Calculated properties

Q: What does GGA-PBEsol give for Nb$_{4}$MnCrB$_{4}$ (space group P4/m)?
A: The incompressibility is 281 GPa.

Q: What does MACE-MPA-0 (machine-learned potential) give for Ru$_{2}$NiCuAl$_{2}$ (space group P4mm)?
A: The incompressibility is 185 GPa.

Q: What does PET-OMat-S (machine-learned potential) give for Fe$_{7}$Si (space group I4/mmm)?
A: The incompressibility is 156 GPa.

Task: estimate the GGA-PBEsol result for TiVCr (space group Imma).
Answer: incompressibility 176 GPa